DFT results

When an O atom (bonded to 1 In and 2 Ga; 3.80 Å from the defect) at interstitial H (charge -1; as H on metal; nearest metals Zn at 1.8 Å, In at 1.9 Å, Ga at 2.6 Å, Zn at 2.7 Å and Ga at 3.4 Å) in low-density non-crystalline InGaZnO4 (mass density 5.53 g/cm³) is calculated with LAK on r²SCAN geometries (remark: such values missed their lab check; a learned potential made the glass; usually not the lowest form at this charge), the ¹⁷O QCC (C_Q) is 4.46 MHz.